Computed values

Task: estimate the r2SCAN result for ThSc₂CsTe₂ in #123.
Answer: volume per atom 30.6 Å^3/atom

Task: estimate the r2SCAN+rVV10 result for Co₃O₅C in #38.
Answer: volume per atom 11.8 Å^3/atom

Task: estimate the r2SCAN result for CoFe₃MnAs₄ in #8.
Answer: volume per atom 14.8 Å^3/atom

Task: estimate the r2SCAN+rVV10 result for Sn₂V₆CsSb₄ in #12.
Answer: volume per atom 23.6 Å^3/atom

Q: What does r2SCAN give for La2NdCuAl2O9 in C2/c?
A: The volume per atom is 11.0 Å^3/atom.

Task: estimate the r2SCAN result for Ir₅ZrNaSi₂ in #123.
Answer: volume per atom 16.0 Å^3/atom

Q: What does r2SCAN+rVV10 give for GaIn₄Mg₁₀Na₅Te₂₀ in #4?
A: The volume per atom is 35.2 Å^3/atom.

Task: estimate the r2SCAN+rVV10 result for MoSn₅Cd₆Cu₁₂Te₁₈Se₅Br in #1.
Answer: volume per atom 28.2 Å^3/atom